First-principles data

When a neutral tin-on-zirconium antisite (Sn_Zr) (13-fold site) in rhombohedral Zr2Ni3Sn2 (space group R3m, No. 160) (28-atom cell) is calculated with HSE06 hybrid DFT, the electronic DOS in a window of about ±0.4 eV centered on the Fermi energy is 0.229 states/eV per atom. When Ta substituting for Ti in TiPtCu4 (space group F-43m) (1 in 4) is calculated with r2SCAN meta-GGA, the electronic DOS in a window of about ±0.4 eV centered on the Fermi energy is 0.454 states/eV per atom. When a gallium atom occupying an aluminum lattice site (Ga_Al) in trigonal Ti8Al2C3N3 (space group P-3m1, No. 164) (25% Ga) is calculated with DFT-LDA, the electronic DOS in a window of about ±0.4 eV centered on the Fermi energy is 0.332 states/eV per atom. We ran DFT-LDA on an iodine atom occupying a chlorine lattice site (I_Cl) (1-fold site) in tetragonal potassium hexachloroniobate(IV) (space group P4/mnc, No. 128) (1 in 24) and found that its electronic DOS in a window of about ±0.4 eV centered on the Fermi energy is 0.796 states/eV per atom.